First-principles data

1. CaPt₃O₆ (#65), temperature: 300: Boltzmann equation in PET-MAD, on a structure that the potential relaxed and DFT didn't isotropic average of the lattice thermal conductivity κl at 300 K from MLP-based BTE calculations 43.73 W/m·K, lattice thermal conductivity along the most conductive direction at 300 K from the Boltzmann transport equation with a machine-learned potential 52.50 W/m·K, LTC in the most thermally resistive direction at 300 K from the phonon Boltzmann equation with MLIP force constants 34.02 W/m·K, highest-to-lowest directional ratio of lattice thermal conductivity κl at 300 K obtained by solving the BTE with a machine learning potential (MLP) 1.54, directionally averaged lattice thermal conductivity κL of the isotopically pure crystal at 300 K from the phonon BTE with an ML potential 44.35 W/m·K, mean relative phonon linewidth at 300 K (BTE, machine-learning potential) 0.60 %